Formula; Symmetry; Case; Functional; Remark; Result
PdCs2Te2; Immm; (010) surface, 16.4 Å thick film; SevenNet-0 (machine-learned potential); -; γ_surf 0.2 J/m²
ordered Sn0.125Si0.875; P2_1/m; Sn-site In, 1 out of 8; HSE; -; electronic DOS in a window of about ±0.4 eV centered on the Fermi energy 0.123 states/eV per atom
Ba2BiTaO6; R-3; Y substituting for Ba, 1 in 6; MACE-MPA-0 (machine-learned potential); -; substitutional energy -0.5 eV
NiAs-type titanium monosulfide; -; Ti-site Sn, 1 out of 18; HSE; -; substitutional energy 5.4 eV
NiRb2Br4Cl2; I4/mmm; neutral interstitial Ni, 36 atoms per supercell; SOGGA; doubtful: the moment doesn't fit the electron count, so bands are partly filled on this k-mesh; computed energy gap between occupied and unoccupied states 0.000 eV
GaAlSb2O8; Cm; -; r²SCAN; -; enthalpy of formation -2.0 eV/atom
Pd2Co5Fe7; P4/mmm; Fe-site Zn (site 3 of 4), doped with 14.3% zinc; GGA-PBEsol; -; "length of lattice vector a 2.762 angstrom; lattice parameter c 21.48 angstrom; mean dopant-site bond length (CN = 13) 2.653 angstrom; atomic volume change ΔΩ/Ω0 0.536 %"
AlCoCu; P-62m; -; MACE-MPA-0 (machine-learned potential); -; volume 12 Å³/atom
Pt3Si; C2/m; Ir substituting for Pt (site 2 of 3), 1 in 24; r²SCAN; -; substitutional energy 0.5 eV
4H(b)-tantalum diselenide; -; Se-site S (site 2 of 2), 1 out of 32; r2SCAN+D3(BJ); doubtful: the cells may differ in a second way, such as a distortion that only some of them made, so their differences needn't come from the stated change; mean dopant-site bond length (CN = 3) 2.441 angstrom
SnNbY; P4/nmm; (100) surface, 6.2 Å thick film; GGA-PBEsol; -; computed band gap 0.0 eV
La6CN2; P-1; (110) surface, 9.2 Å film; LDA; -; electronic DOS in a window of about ±0.2 eV centered on the Fermi energy 0.926 states/eV per atom